Computed values

Crystal  Space group  Case  Method  Remark  Result
In2Ti4C3  P63/mmc, no. 194  -  r2SCAN+rVV10  -  volume 13.8 Å3/atom
VSr3O5  P4/ncc, no. 130  -  r²SCAN  -  volume 15.5 Å3/atom
Al2GaTe3  Cmc21, no. 36  -  HSE06  -  theoretical E_gap 2.24 eV
Ti8K3Sb6Te4  R-3m, no. 166  -  r2SCAN+rVV10  -  formation energy from the elements -0.71 eV/atom
In2FeCdCu4Te8  P-4, no. 81  -  r²SCAN  -  formation energy from the elements -0.27 eV/atom
barium orthovanadate  R-3m, no. 166  -  HSE06 (on a learned potential's structures, which DFT didn't relax again where its forces were small, with any size correction from that potential's own relaxations, and in HSE06's lattice)  -  copper interstitial migration energy along the most favorable pathway (HSE06) 0.34 eV
Al6Co  Cmcm, no. 63  (101) facet, without spin polarization  r²SCAN  -  surface energy per unit area 0.98 J/m²
Nb3Sc6C8  P-31m, no. 162  -  LDA  -  formation energy from the elements -0.64 eV/atom
vanadium pentoxide  C2/m, no. 12  -  r2SCAN+D4  -  modulus of rigidity (G) 27.9 GPa; modulus of elasticity in tension 71.6 GPa
W4NiS8  R3m, no. 160  -  r²SCAN  -  compression modulus 91 GPa
ZnMg2O3  C2/m, no. 12  -  HSE06  -  theoretical min. direct gap 5.39 eV
Cs4In3AlSi2P8  P222  -  r2SCAN+rVV10  -  compression modulus 33 GPa
strontium magnesium molybdate  I4/m, no. 87  -  r²SCAN  -  total magnetic moment per atom 0.00 Bohr magnetons per atom
Y2Ge3O9  P63/m, no. 176  -  HSE06  -  theoretical E_gap 5.36 eV
KB3CN2  Cmcm, no. 63  neutral nitrogen vacancy (VN)  r²SCAN  unsure  M_tot(with vacancy) − M_tot(pristine) 0.00 μ_B
Mo2SeS3  P3m1  -  vdW-DF3-opt2  -  formation energy from the elements -0.89 eV/atom